Simulation summary

crystal	symmetry	system	functional	remark	result
W<sub>2</sub>Se<sub>3</sub>Te	P3m1, #156	-	HSE06@PBE	-	computed smallest valence-to-conduction band gap at the same k-point 1.635 eV
CrMoB<sub>8</sub>	C2/m, #12	-	GGA-PBEsol	-	volume 7.9 Å³ per atom
TaGaSe<sub>4</sub>	P2/m, #10	-	GGA-PBEsol	doubtful: it includes the strain energy of another functional's geometry	ΔH<sub>f</sub> -0.55 eV per atom
HgCdBr<sub>4</sub>	-	freestanding sheet	PBE+D3(BJ)	-	valence band maximum below the vacuum level 7.07 eV
ZrHf<sub>5</sub>N<sub>6</sub>	C2/m, #12	-	GGA-PBEsol	-	volume 11.4 Å³ per atom
Ti<sub>2</sub>CaSrO<sub>6</sub>	I-42m, #121	-3% (001) biaxial strain	GGA-PBEsol	-	unit-cell parameter a 5.245 angstrom; length of lattice vector c 7.982 angstrom; ρ<sub>calc</sub> 4.830 g cm⁻³; average nearest-neighbor distance 2.033 angstrom; minimum first-shell coordination distance d<sub>min</sub> of O 1.906 angstrom; longest O–X distance (X = first-shell neighbor) 1.996 angstrom
CdZnSe2	P63mc	-1.5% biaxial strain in the (0001) plane	PET-OMat-S (machine-learned potential)	-	volume 26.2 Å³ per atom
GaAlN2	P3m1	-0.5% biaxial strain in the (0001) plane	GGA-PBE	-	strain energy per atom 0.785 meV per atom; average in-plane stress (tensile positive) -2.177 GPa